## BaLa2PtO5 (P4/mbm)
r²SCAN results
frequency of the highest polar LO mode: 669 cm⁻¹